Calculated properties

Al2MgTe4 [R-3m]; r²SCAN+rVV10 with independent particles and HSE06's gap, where absorption reaches 1 per μm (remark: 0.39 eV above the gap); photon energy at α = 1 × 10⁴ cm⁻¹: 1.82 eV